Compound; Symmetry; Method; Remark; E_f [eV atom⁻¹]
AlCrH6; R-3, No. 148; PBEsol; -; 0.13
Zn2SeTe; P3m1; r²SCAN+rVV10+SOC; -; -0.64
InLa2Te; Cmcm, No. 63; r2SCAN; -; -1.26
Zn5OSe4; I-4m2, No. 119; LDA; -; -0.79
Ni2GeSi; Pmn21; PBEsol; -; -0.47
Ga2Al2PSb3; Fmm2; LDA; -; -0.21
Hg7MgSSe7; P3m1, No. 156; WC; doubtful: it includes the strain energy of another functional's geometry; -0.39
HfZr2NbN4; Pmm2; LDA; -; -1.98
MgRuIn; Pmmm; LDA; -; -0.04
Zr2PdSb3; P-4m2; PET-MAD-S 1.6 (machine-learned potential); -; -0.66
TiTl2Br6; C2/m, No. 12; PET-MAD-S 1.6 (machine-learned potential); -; -1.36
SnSrRb2S4; I-42m, No. 121; LDA+SOC; doubtful: it includes the strain energy of another functional's geometry; -1.29